Simulation summary

PET-OMat-S (machine-learned potential) run on BaCuSnSb in #11, neutral Cu_i, 32-atom simulation cell, with respect to the elemental phases finished: formation energy = 0.94 eV
DFT-PBEsol run on CdZnTe2 in P3m1, neutral Zn-on-Cd antisite, 36-atom cell, from the pure elements finished: formation energy = -0.08 eV